Calculations on the second transition state in the aqueous cleavage of the Si-C bond of SiF3-CH2CH2SiH3 (a cluster model of SiC or SiCO) by water (3 further explicit waters, in pure water, associative path; at this point: Si-C breaks and 3 H transfers) with B3LYP-D4/C-PCM yield a d(Si–C) for the bond to the leaving group of 2.057 angstrom and an absolute value of the imaginary frequency of 1233 cm^-1. With ωB97X-D3(BJ), we obtain for the transition state of the gas-phase insertion Si(CH3)3(N(CH3)2) + SiH2 → CH3N(CH3)Si(CH3)2SiH2CH3 (along the singlet reaction coordinate) a distance between the Si and C atoms of the bond being broken of 2.14 angstrom, a MBO of the breaking Si–C bond of 0.60, a Si–Si bond-forming distance of 2.47 angstrom, a Mayer bond order of the forming Si-Si bond of 0.63, a r(Si–C) for the bond being formed of 2.20 angstrom and a Mayer bond order of the forming Si-C bond of 0.58. With ωB97X-D3(BJ), we obtain for the reactant complex of the gas-phase reaction Ru(C2H5)Cp(CO)2 + cyclo[OSiH2OSiH2OSiH2OSiH2] → Ru(OSiH2OSiH2OSiH2OSiH2CH2CH3)Cp(CO)2 (singlet; second reactant: a molecular model of a siloxane ring of four Si; surface modeled: silica) a Si–C separation for the bond created by the reaction of 4.11 angstrom and a Mayer bond index of the Si-C bond that the reaction creates of 0.00. Calculations on gaseous Si(tBu)Cl3⁻ (doublet, anion of: (tert-butyl)trichlorosilane) with ωB97X-D3(BJ) yield a r(Si-C) (center to ligand) of 1.933 angstrom, a shortest Si–Cl bond length (central atom to ligand) of 2.124 angstrom, a longest center-to-ligand Si–Cl distance of 2.290 angstrom, a θ_min(C–Si–Cl) of 99 °, a maximum bond angle θ(C-Si-Cl) of 104 ° and a narrowest Cl–Si–Cl angle of 98 °. With ωB97X-D3(BJ), we obtain for gaseous Si(iPr)F3⁺ (doublet, cation of: trifluoro(isopropyl)silane) a r(Si-C) (center to ligand) of 2.053 angstrom, a r(Si-F) (center to ligand) of 1.551 angstrom, a θ_min(C–Si–F) of 104 °, a maximum bond angle θ(C-Si-F) of 105 ° and a fluorine–silicon–fluorine angle of 114 °. Calculations on the transition state of the gas-phase silylation Pt(CH3)2(cod) + Si2H6 → Pt(SiH3)(CH3)(cod) + SiH3CH3 (singlet path, step 2 of 2; cod: 1,5-cyclooctadiene) with ωB97X-D3(BJ) yield a Si–C separation for the bond created by the reaction of 2.10 angstrom and a Mayer bond index of the Si-C bond that the reaction creates of 0.75. With ωB97X-D3(BJ), we obtain for gaseous Si(vinyl)2 (name: divinylsilicon) a r(Si-C) (center to ligand) of 1.876 angstrom and a carbon–silicon–carbon angle of 100 °. With B3LYP-D4/C-PCM, we obtain for aqueous Si(OH)3-C≡CH (before any attack on the bond shown by the dash) a d(Si–C) for the bond to the leaving group of 1.821 angstrom. With ωB97X-D3(BJ), we obtain for the product complex of the gas-phase ligand exchange Ni(CH2CHCH2)Cp + SiH3N(CH3)2 → Ni(N(CH3)2)Cp + SiH3CH2CHCH2 (S = 0) a Si–C separation for the bond created by the reaction of 1.90 angstrom and a Mayer bond index of the Si-C bond that the reaction creates of 1.00. Calculations on the first transition state in the aqueous cleavage of the Si-C bond of Si(OSiH3)2(OH)-CH3 (a cluster model of a low-k organosilicate) by OH⁻ (3 further explicit waters, etchant at 1 mol/L, associative path; at this point: Si-O forms and H transfer) with B3LYP-D4/C-PCM yield a d(Si–C) for the bond to the leaving group of 1.857 angstrom, an absolute value of the imaginary frequency of 129 cm^-1, a bond-forming Si–O distance of 2.454 angstrom and an angle between the forming bond and the leaving-group bond of 82 °. Calculations on gaseous Si(vinyl)Cl (name: chloro(vinyl)silicon) with ωB97X-D3(BJ) yield a r(Si-C) (center to ligand) of 1.865 angstrom, an interatomic distance d(Si-Cl) of 2.088 angstrom and a bond angle ∠(C–Si–Cl) of 99 °. Calculations on gaseous SiMe⁻ (triplet, anion of: methylsilicon) with ωB97X-D3(BJ) yield an interatomic distance d(Si-C) of 1.974 angstrom. With B3LYP-D4/C-PCM, we obtain for the third transition state in the aqueous cleavage of the Si-C bond of Si(OH)3-C(SiH3)3 (a cluster model of SiC or SiCO) by HF2⁻ (3 further explicit waters, etchant at 1 mol/L, associative path; at this point: 3 H transfers) a d(Si–C) for the bond to the leaving group of 4.921 angstrom and an absolute value of the imaginary frequency of 928 cm^-1. Calculations on the insertion reaction SiCl(CH3)3 + SiCl2 → CH3SiCl(CH3)SiCl2CH3 in the gas phase with ωB97X-D3(BJ) yield a Si–C distance in the product (broken bond) of 3.55 angstrom, a Mayer's bond order for the ruptured silicon-carbon bond in the reaction product of 0.00, a Si-Si distance (new bond in the product) of 2.32 Å, a Si-Si Mayer bond order (new bond in the product) of 0.89, a length of the new silicon–carbon bond in the reaction product of 1.85 angstrom and a Mayer bond order (MBO) of the newly formed Si–C bond in the product of 1.17. With ωB97X-D3(BJ), we obtain for gaseous SiMe3(NHMe) (name: trimethyl(methylamino)silane) a r(Si-C) (center to ligand) of 1.877 angstrom, an interatomic distance d(Si-N) of 1.731 angstrom, a narrowest C–Si–C angle of 108 °, a largest C–Si–C bond angle of 111 °, a θ_min(C–Si–N) of 107 ° and a maximum bond angle θ(C-Si-N) of 112 °. Calculations on gaseous Si(nPr)F3⁻ (doublet, anion of: trifluoro(propyl)silane) with ωB97X-D3(BJ) (remark: the ion is at best metastable) yield a r(Si-C) (center to ligand) of 1.909 angstrom, a shortest Si–F bond length (central atom to ligand) of 1.656 angstrom, a longest center-to-ligand Si–F distance of 1.710 angstrom, a θ_min(C–Si–F) of 96 °, a maximum bond angle θ(C-Si-F) of 105 ° and a narrowest F–Si–F angle of 93 °. Calculations on the intermediate in the aqueous cleavage of the Si-C bond of SiF3-CH3 (a cluster model of a low-k organosilicate) by water (helped by NH3) (3 further explicit waters, etchant at 1 mol/L, associative path; at this point: adduct) with B3LYP-D4/C-PCM yield a d(Si–C) for the bond to the leaving group of 1.863 angstrom, an internuclear separation R(Si–O) of the new bond of 1.683 angstrom and an entering group–reaction centre–leaving group bond angle of 124 °. Calculations on the transition state of the gas-phase reaction Hf(CH3)2Cp2 + cyclo[OSiH2OSiH2] → Hf(OSiH2OSiH2(cyclo[CHCHCHCHCH]))(CH3)2Cp (singlet path; second reactant: a molecular model of a siloxane ring of two Si; surface modeled: silica) with ωB97X-D3(BJ) yield a r(Si–C) for the bond being formed of 2.08 angstrom and a Mayer bond order of the forming Si-C bond of 0.66. With B3LYP-D4/C-PCM, we obtain for the first intermediate in the aqueous cleavage of the Si-C bond of SiF3-CH3 (a cluster model of a low-k organosilicate) by HF2⁻ (2 further explicit waters, etchant at 1 mol/L, associative path; at this point: adduct) a d(Si–C) for the bond to the leaving group of 1.860 angstrom. Calculations on the insertion reaction SiCl(CH3)3 + SiH2 → CH3SiH2SiCl(CH3)CH3 in the gas phase with ωB97X-D3(BJ) yield a first reactant's reacting Si–C bond length of 1.86 angstrom, a Mayer's bond order for the reacting silicon-carbon bond in the first-listed reactant of 1.15 and an atomic charge of Si in the first reactant from Hirshfeld population analysis of 0.39 e. Calculations on the exchange reaction SiCl(CH3)3(g) + Si2H6(g) → SiHCl(CH3)2(g) + CH3SiH2SiH3(g) with ωB97X-D3(BJ) yield a first reactant's reacting Si–C bond length of 1.86 angstrom, a Mayer's bond order for the reacting silicon-carbon bond in the first-listed reactant of 1.15, an atomic charge of Si in the first reactant from Hirshfeld population analysis of 0.39 e, a Si–H bond length (reacting bond, second reactant) of 1.49 angstrom, a MBO of the reacting Si–H bond in reactant 2 of 0.95 and a Hirshfeld stockholder charge on the Si atom where the second reactant reacts of 0.2 e. Calculations on the transition state of the gas-phase ligand exchange Rh(CH2CHCH2)3 + SiH2Cl2 → RhH(CH2CHCH2)2 + SiHCl2CH2CHCH2 (singlet path) with ωB97X-D3(BJ) yield a r(Si–C) for the bond being formed of 2.12 angstrom and a Mayer bond order of the forming Si-C bond of 0.64. With ωB97X-D3(BJ), we obtain for the transition state for the gas-phase ligand-exchange reaction In(CH3)3 + SiH2I2 → In(CH3)2I + SiH2ICH3 (along the singlet reaction coordinate) a r(Si–C) for the bond being formed of 2.19 angstrom and a Mayer bond order of the forming Si-C bond of 0.68. With ωB97X-D3(BJ), we obtain for the transition state for the gas-phase ligand-exchange reaction Rh(CH2CHCH2)3 + Si2H6 → RhH(CH2CHCH2)2 + CH2CHCH2SiH2SiH3 (along the singlet reaction coordinate) a r(Si–C) for the bond being formed of 2.07 angstrom and a Mayer bond order of the forming Si-C bond of 0.73. With PBE0-D3(BJ), we obtain for gaseous SiMe3(dmp) (dmp: 3-dimethylaminopropyl) a Si-C bond length (central atom to ligand) of 1.877 angstrom, a Si-N bond length (central atom to ligand) of 4.739 angstrom, an IAO atomic charge at the Si centre of 1.19 e and a net atomic charge of the central silicon atom by Bader partitioning of 2.84 e. Calculations on the intermediate in the aqueous cleavage of the Si-C bond of Si(CH2SiH3)(OH)2-CH2SiH3 (a cluster model of SiC or SiCO) by F⁻ (3 further explicit waters, etchant at 1 mol/L, associative path; at this point: adduct) with B3LYP-D4/C-PCM yield a d(Si–C) for the bond to the leaving group of 1.888 angstrom, an internuclear separation R(Si–F) of the new bond of 1.866 angstrom and an entering group–reaction centre–leaving group bond angle of 88 °. Calculations on the intermediate in the aqueous cleavage of the Si-C bond of Si(OSiH3)2(OH)-CH3 (a cluster model of a low-k organosilicate) by OH⁻ (3 further explicit waters, etchant at 1 mol/L, associative path; at this point: adduct) with B3LYP-D4/C-PCM yield a d(Si–C) for the bond to the leaving group of 1.879 angstrom. With PBE0-D3(BJ), we obtain for gaseous SiMe3(SiCl3) a Si-C bond length (central atom to ligand) of 1.870 angstrom, a Si-Si distance (centre to ligand) of 2.339 Å, an IAO atomic charge at the Si centre of 0.89 e and a net atomic charge of the central silicon atom by Bader partitioning of 2.65 e. With PBE0-D3(BJ), we obtain for gaseous SiMe3(OH) a Si-C bond length (central atom to ligand) of 1.870 angstrom, a Si-O bond length (central atom to ligand) of 1.661 angstrom, an IAO atomic charge at the Si centre of 1.41 e and a net atomic charge of the central silicon atom by Bader partitioning of 2.97 e. With B3LYP-D4/C-PCM, we obtain for the second intermediate in the aqueous cleavage of the Si-C bond of Si(OH)3-CH2SiH3 (a cluster model of SiC or SiCO) by acid hydrolysis with H3O⁺ (3 further explicit waters, etchant at 1 mol/L, dissociative path; at this point: with the bond broken and nothing in its place) a d(Si–C) for the bond to the leaving group of 3.908 angstrom. Calculations on the exchange reaction SiCl(CH3)3(g) + AlCl3(g) → SiCl2(CH3)2(g) + Al(CH3)Cl2(g) with ωB97X-D3(BJ) yield a first reactant's reacting Si–C bond length of 1.86 angstrom, a Mayer's bond order for the reacting silicon-carbon bond in the first-listed reactant of 1.15, an atomic charge of Si in the first reactant from Hirshfeld population analysis of 0.39 e, an Al–Cl bond length (reacting bond, second reactant) of 2.07 angstrom, a MBO of the reacting Al–Cl bond in reactant 2 of 1.27 and a Hirshfeld partial charge on the Al atom of the second reactant of 0.54 e. Calculations on the intermediate in the aqueous cleavage of the Si-C bond of Si(OH)2F-CH2SiH3 (a cluster model of SiC or SiCO) by HF2⁻ (3 further explicit waters, etchant at 1 mol/L, associative path; at this point: adduct) with B3LYP-D4/C-PCM yield a d(Si–C) for the bond to the leaving group of 1.870 angstrom.